DFT results

PBEsol ΔSCF on HSE06 geometries run on orthorhombic Hf0.5Zr0.5O2(100) on amorphous SiO2, Zr atom (bonded to 6 O at 2.09 to 2.44 Å and 1 Cl at 2.45 Å; bonded to the added Cl; 1.8 Å into the orthorhombic Hf0.5Zr0.5O2 from the interface) at an O vacancy with added Cl (charge -1; 0.6 Å into the orthorhombic Hf0.5Zr0.5O2 from the interface) in a stack (remark: atoms' shifts narrowly missed their lab check; one small model of the interface; the alloy is an ordered stand-in) finished: Zr 3d binding energy shift with respect to the same atom without the defect = -1.70 eV, initial-state contribution to the Zr 3d core-level shift relative to the same atom without the defect = -0.89 eV, final-state contribution to the Zr 3d core-level shift relative to the same atom without the defect = -0.81 eV
r²SCAN ΔSCF run on monoclinic ZrO₂ [#14], vacancy-Si pair (V_O–Si_Zr), charge 0, on the O site with 3 Zr at 2.05 to 2.16 Å, atom: Zr with 6 O at 2.02 to 2.18 Å, 2.2 Å from the defect (remark: such values missed their lab check, which had only other elements) finished: binding-energy shift of the Zr 3d photoemission peak from its position in the defect-free material = 0.09 eV, initial-state Zr 3d binding-energy shift with respect to the pristine crystal = 0.29 eV, core-hole screening component of the zirconium 3d XPS chemical shift vs. the defect-free crystal = -0.20 eV
PBEsol ΔSCF on HSE06 geometries run on all-amorphous ZrO₂-on-SiO₂ stack, Zr atom (bonded to 7 O at 1.98 to 2.39 Å; 2.9 Å from the defect's centre; 0.9 Å into the amorphous ZrO2 from the interface) at an O vacancy (charge +1; spin moment 1 μB; 2.8 Å into the amorphous ZrO2 from the interface) in a stack (remark: atoms' shifts narrowly missed their lab check; one small model of the interface; the mean of any spin-split line; includes a wider rearrangement of the stack; atoms move off their sites) finished: zirconium 3d binding energy minus its average over the interior of the amorphous ZrO₂ lacking the defect = -0.58 eV
HSE06 ΔSCF on r²SCAN geometries run on beta-Ga2O3 [C2/m], Zr on Ga's site next to interstitial H, charge 0, on the Ga site with 6 O at 1.94 to 2.07 Å, atom: Zr with 1 H at 2.03 Å and 6 O at 2.05 to 2.29 Å, part of the defect (remark: such values missed their lab check, which had only other elements) finished: Zr 3d core-level binding energy shift relative to substitutional Zr on the Ga site in charge state +1 = -0.88 eV